Calculated properties

* B on Si's site near the interface of amorphous SiO2 on amorphous InGaZnO4 (model 2), 3.0 Å into the amorphous SiO2 from interface 1: DFT-r2SCAN (remark: one site in one model; includes a wider rearrangement of the stack; the same calculation in HSE06 missed its lab check) Fermi level above the amorphous InGaZnO4 VBM at which charge states 0 and -1 have equal formation energy 0.00 eV